Calculated properties

PF3 (Ama2) (+0.75% biaxial strain in the (100) plane) was studied in r2SCAN+D3(BJ) (remark: doubtful), where its hole conductivity effective mass (directional harmonic mean) equals 5.706 m_0.